| Formula | Space group | System | Theory | Result |
|---|---|---|---|---|
| LuCu₂ScS₄ | P3m1, No. 156 | temperature: 300 | Boltzmann equation in r²SCAN | κl,avg at T = 300 K (r²SCAN) 4.27 W m⁻¹ K⁻¹; smallest principal value of the lattice thermal conductivity tensor at 300 K from the Boltzmann transport equation with r²SCAN 2.87 W m⁻¹ K⁻¹; highest-to-lowest directional ratio of lattice thermal conductivity κl at 300 K obtained by solving the BTE with r2SCAN force constants 1.73; mode-averaged phonon linewidth normalized by frequency at 300 K with the r2SCAN meta-GGA 3.5 %; relative coherence contribution to the lattice thermal conductivity at 300 K (BTE, r2SCAN) 3.86 % |
| Na₂Cr₃Hf₄Si₃O₂₄ | P1̄, No. 2 | - | HSE06 | calculated band gap Eg 1.13 eV |